r2SCAN ΔSCF on r2SCAN+rVV10 geometries run on Ge(100)-(2×1), with one OH and one H on each dimer, and every OH on the same side of the row, Zr atom (in Cl3Zr; bonded to 3 Cl, and to 2 O of the surface) of reacted ZrCl4 (split into Cl3HOZr (with OH from the slab, on O) and Cl (on Ge)), coverage 0.78 per nm² (remark: not checked against measurements; other products may be lower; less sure for a transition metal in a compound) finished: initial-state component of the Zr 3d5/2 binding energy shift with respect to Zr coordinated by 4 Cl atoms in gaseous ZrCl4 = -1.11 eV